Simulation summary

| formula | symmetry | case | functional | result |
|---|---|---|---|---|
| HfNi2Si2 | I4/mmm | at 15 GPa | r²SCAN-L | volume 12.5 Å³/atom |
| NbPt3 | No. 69 | - | HISS | density of states within about 0.4 eV of the Fermi level 0.329 states/eV per atom |